{"formula": "amorphous HfO2 with 6.7 F per nm²", "case": "surface Hf atom (bonded to 3 O and 3 F, and to O of the adsorbate; 2.7 Å below the adsorbate-free surface's top heavy atom) beside intact adsorbed acetic acid, coverage 0.84 per nm²", "xc": "r2SCAN+rVV10", "remark": "one small patch, and a learned potential made the glass; the surface is metastable, as it has a lower form; at best metastable, as a reacted form is lower; a bond of the surface opens", "shortest Hf–O bond [angstrom]": 1.98, "length of the longest hafnium–oxygen bond [angstrom]": 2.04, "shortest Hf–F bond [angstrom]": 2.21, "length of the longest hafnium–fluorine bond [angstrom]": 2.24, "bond length between surface Hf and adsorbate O [angstrom]": 2.13}